Computed values

When a Nb–Sr defect pair (Nb$_{Zr}$–Sr$_{Zr}$) in monoclinic ZrO$_2$ (charge 0, spin 1/2, about C1 symmetry, nucleus: Sr with 7 O at 2.34 to 2.47 Å, part of the defect, 2.38 Å from the atom with the most spin) is calculated with PBEsol on HSE06 geometries (remark: this charge is never the stable one; the isotropic part lacks core polarization), the isotropic ⁸⁷Sr hyperfine coupling constant is -13.0 MHz and the ⁸⁷Sr anisotropic hyperfine coupling b (A∥ = a + 2b) is -5.44 MHz.